r2SCAN+rVV10 gives vacancy-ordered double perovskite cesium hexaiodotitanate a net magnetic moment μ of 0.00 μ_B/atom.
r2SCAN predicts that Ga₃Mn₂ [P4₁32] has a net magnetic moment μ of 0.00 μ_B/atom.
r2SCAN predicts that Ag₂CeSi₂ [I4/mmm] (remark: the magnetic order is undecided) has a net magnetic moment μ of 0.00 μ_B/atom.
HSE06 gives La₄Ge₃ [I4̄3d] a net magnetic moment μ of 0.00 μ_B/atom.
r2SCAN+rVV10 predicts that CrNbGe [P6̄2m] has a net magnetic moment μ of 0.78 μ_B/atom.
r2SCAN gives Ta4Co2C [Fd-3m] a net magnetic moment μ of 0.47 μ_B/atom.
r2SCAN gives ScAl(BO3)2 [R-3] a net magnetic moment μ of 0.00 μ_B/atom.
r2SCAN predicts that CuAl2-type iron distannide has a net magnetic moment μ of 0.00 μ_B/atom.
r2SCAN gives Ca₂C [P4/mmm] a net magnetic moment μ of 0.00 μ_B/atom.
r2SCAN gives ScPd2 [Fddd] a net magnetic moment μ of 0.00 μ_B/atom.
r2SCAN+rVV10 predicts that AlMg₂AgS₄ [Pmn2₁] has a net magnetic moment μ of 0.00 μ_B/atom.
r2SCAN gives Sn₃Te₄ [Pm3̄m] a net magnetic moment μ of 0.00 μ_B/atom.
r2SCAN predicts that ordered Cu₃Ta₀.₅Nb₀.₅S₄ [P4̄m2] has a net magnetic moment μ of 0.00 μ_B/atom.
r2SCAN predicts that SnNi₅Se₂ [I4/mmm] (remark: the magnetic order is undecided) has a net magnetic moment μ of 0.00 μ_B/atom.
r2SCAN gives V2NiAs3 [C2/m] a net magnetic moment μ of 0.00 μ_B/atom.
r2SCAN+rVV10 predicts that BaB₂Se₆ [Cmce] has a net magnetic moment μ of 0.00 μ_B/atom.
PBEsol gives InPd₂Hf₂ [P4/mbm] a net magnetic moment μ of 0.00 μ_B/atom.
r2SCAN+rVV10 gives chalcopyrite ZnSnP2 [I-42d] a net magnetic moment μ of 0.00 μ_B/atom.
r2SCAN gives Sn₂Li₂Se₃ [C2/c] a net magnetic moment μ of 0.00 μ_B/atom.
r2SCAN predicts that SnGe3O8 [P3221] has a net magnetic moment μ of 0.00 μ_B/atom.
r2SCAN predicts that HfCa₆S₈ [Fm3̄m] has a net magnetic moment μ of 0.00 μ_B/atom.
r2SCAN predicts that Al₂CoHf [Cmcm] has a net magnetic moment μ of 0.00 μ_B/atom.
r2SCAN+rVV10 gives Si8Te7Se [R3m] a net magnetic moment μ of 0.00 μ_B/atom.
PBE0 predicts that BiAl(BO3)2 [R-3] has a net magnetic moment μ of 0.00 μ_B/atom.
r2SCAN+rVV10 predicts that Sc3Mg2Zr [P4/mmm] has a net magnetic moment μ of 0.00 μ_B/atom.
HSE06+D3 gives CuGePS [R3m] a net magnetic moment μ of 0.00 μ_B/atom.
HSE06 gives barium magnesium tantalum oxide [P6₃/mmc] a net magnetic moment μ of 0.00 μ_B/atom.
r2SCAN gives Hf₆ScN₈ [Fm3̄m] a net magnetic moment μ of 0.00 μ_B/atom.
r2SCAN predicts that ordered AgIn₀.₅Ga₀.₅TeSe [C2] has a net magnetic moment μ of 0.00 μ_B/atom.
r2SCAN predicts that Ir₆Hf₂B [Fm3̄m] has a net magnetic moment μ of 0.00 μ_B/atom.
r2SCAN+rVV10 gives vanadium(IV) telluride [P6̄m2] (remark: the magnetic order is undecided) a net magnetic moment μ of 0.00 μ_B/atom.
r2SCAN+rVV10 gives BaSnS3 [Pnma] a net magnetic moment μ of 0.00 μ_B/atom.